DFT results

1. 3C-SiC (space group F-43m), Cu on C's site, charge +2, 1 unpaired electron, no free-carrier scattering, 1e20 defects/cm³: PBEsol (partly with r2SCAN force constants) + T-matrix and Boltzmann transport (remark: the same calculation in r2SCAN missed its lab check on dopants that give free carriers; the defect's scattering is probably a little low; leaves out scattering by the defect's spin or reorientation; may not be converged in the phonon mesh; rough, as its electronic state depends on the k-points; sensitive to a small gap between the defect's levels) reduction in lattice thermal conductivity at 300 K 72 %, added lattice thermal resistivity Δ(1/κL) at 300 K 5.3 m K/kW
2. (0001)-oriented β-Si₃N₄ with 6.0 NH₂ and 6.0 NH surface species per nm², band of the antisymmetric Si-N stretch of N bonded to Hf and two Si (one mode per cell) at the reacting site before the step N-HfCl(NH2)2* + NH3 → N-Hf(NH2)3* + HCl (earlier: HfCl4 binds at N-H and loses Cl as HCl, then NH3 replaces the grafted group's Cl with NH2, releasing HCl (twice)), 1.5 nm² surface cell: PBEsol (remark: not checked against measurements; rough, from few k-points) infrared intensity per cell, sum of the two in-plane polarizations 860 km/mol
3. wurtzite Al0.67Sc0.33N with Mg on 8.33% of the cation sites and Si on 8.33% of the cation sites, stress-free, one quasi-random Al24Sc16Si4Mg4N48 cell, uniform polarization reversal through the layered hexagonal structure: r2SCAN (remark: the same calculation in r2SCAN+rVV10 missed its lab check; real films switch at far lower fields) intrinsic coercive field from max. dE/dP along the path, forward switching 12.6 MV/cm, homogeneous-switching coercive field from the path's steepest slope, backward 13.7 MV/cm
4. MoSi₂ (space group I4/mmm), brittle cleavage along a (001) sheet of In solutes occupying Si lattice sites, C11b-type structure, In coverage 2.44 nm⁻² (1 per 4 in-plane primitive cells), neutral supercell, cut across a 1.33 Å interplanar gap, both faces Si-terminated: PBEsol on rescaled r2SCAN geometries (remark: not checked against measurements; may be of another magnetic state) change in unrelaxed cleavage energy per In atom with respect to the pristine crystal -1.65 eV, ideal cleavage strength (rigid separation, estimated at the opening where the r2SCAN stress peaks) 30.7 GPa, relative change in peak traction compared with the pure crystal, estimated at the r2SCAN peak opening -14.4 %
5. zinc-blende Si₀.₅Ge₀.₅, Cd_{Si} center, an ordered alloy, charge -1, spin 1/2, about Cs symmetry, nucleus: Ge with 3 Si at 2.36 to 2.39 Å and 1 Cd at 2.52 Å, 4.14 Å from the atom with the most spin, mean of 2 alike: HSE06 (remark: sensitive to the k-mesh) Voronoi spin population of the atom 0.036 electrons, spin-up minus spin-down s occupation in the atom's PAW sphere 0.002 electrons, l = 1 component of the spin population in the atom's PAW sphere 0.019 electrons, Nd↑ − Nd↓ in the atom's PAW sphere 0.002 electrons
6. non-crystalline In–Ga–Zn oxide with [In]:[Ga]:[Zn] = 4:1:1, O atom (bonded to 3 In and 1 Zn; to 3 In and 2 Zn without the defect; 3.38 Å from the defect) at interstitial H (charge -1; as a hydroxyl; nearest metals Zn at 2.5 Å, In at 2.5 Å, In at 2.7 Å, In at 2.8 Å and In at 3.0 Å): r2SCAN (remark: such values missed their lab check; a learned potential made the glass; metals trap two of the electrons, and in HSE06 such forms are almost never as stable as charge +1; includes a lasting rearrangement of the glass) ¹⁷O quadrupole coupling constant (C_Q) 1.99 MHz, asymmetry parameter η of the electric field gradient tensor 0.67
7. β-Ga2O3 (space group C2/m), Rh on Ga's site, charge +2, spin 1, on the Ga site with 6 O at a mean 2.00 Å, about Cs symmetry, nucleus: Rh with 6 O at 1.91 to 2.01 Å, part of the defect and with the most spin: PBEsol on HSE06 geometries Voronoi spin population of the atom 0.904 electrons
8. reaction SiH3CH3* → SiH2CH3* + H* on Si-terminated CoSi2(111) precovered with 2.7 Me-amd per nm², 1.49 nm² cell, Me-amd: N,N'-dimethylacetamidinate: harmonic transition-state theory on rev-vdW-DF2 (remark: this method missed its lab check on clean surfaces' barriers; an adsorbed state may be short-lived; the layer rearranges into a lower form than its reference; the layer has a lower arrangement that the search missed; counts from the reactant's rearranged layer; the top may be too high, as its layer is in a higher form than the reactant's) log₁₀(k_−1/s⁻¹), reverse step, per site with θ = 1 for each reacting adsorbate, T = 300 °C -1.7